First-principles data

Compound	Space group	Functional	Shortest distance from Cs to its first shell of neighbours [Å]	Longest distance from Cs to its first shell of neighbours [Å]
monoclinic Cs₅H₃F₂	C2/m	r2SCAN meta-GGA	3.029	3.175
monoclinic CsRbBi₂S₄	C2	HSE06 hybrid DFT	3.496	3.506
monoclinic CsRbK₂I₄	P2/m	r2SCAN meta-GGA	3.801	3.806